Computed values

Task: estimate the PBE0@PBE result for beta-gallium sesquioxide (100) (thickness t = 11.9 Å).
Answer: ionization potential (IP) 8.78 eV

Task: estimate the LDA result for the (001) surface of PdTe2 (Pa-3) (6.6 Å film).
Answer: ionization potential (IP) 5.14 eV

Task: estimate the PBE+D3(BJ) result for a sheet of WSSe (P-3m1) (4 layers).
Answer: ionization potential (IP) 5.15 eV

Task: estimate the SCAN result for Ga₂AlP₃ (100) (#44) (thickness t = 5.8 Å).
Answer: ionization potential (IP) 5.77 eV